{"compound": "AgSnBi", "space_group": "Fddd", "method": "PET-OMat-S (machine-learned potential)", "volume per atom [Å³/atom]": 26.0}
{"compound": "CrW3C2N2", "space_group": "P3m1", "method": "PBEsol", "volume per atom [Å³/atom]": 9.6}